Simulation summary

formula & case & method & remark & min. C-H bond distance [Å] & longest C-H bond distance [Å] & C–N bond length [Å] \\
\hline
α-cristobalite SiO2(101) with 4.9 Si-CH3 per nm² & C atom (in C2H6N; bonded to 3 H and N; 0.2 Å above the adsorbate-free surface's top heavy atom; one of 2 alike) of reacted Sn(NMe2)4 (split into C7H21N3Sn (with CH3 from the slab, with no bond to the surface) and C2H6N (on Si)), coverage 0.61 per nm² & r²SCAN+rVV10 & other products may be lower & 1.09 & 1.10 & 1.46 \\